First-principles data

- the gas-phase protolysis Al(NH2)F2 + NH3 → Al(NH2)2F + HF: ωB97X-D3(BJ) new Al–N bond length in the first product 1.76 Å, MBO(Al–N) for the new bond in the first product 1.21, first product's Hirshfeld charge on aluminum 0.67 e, interatomic distance R(H-F) of the newly created bond in the second product 0.93 Å, Mayer bond order (MBO) of the newly formed H–F bond in the second product 0.97
- product complex of the gas-phase ligand exchange Ti(N(CH3)2)2Cl2 + AlCl3 → Ti(N(CH3)2)Cl3 + Al(N(CH3)2)Cl2, multiplicity = 1: ωB97X-D3(BJ) Al–N separation for the bond created by the reaction 1.91 Å, Mayer bond index of the Al-N bond that the reaction creates 0.69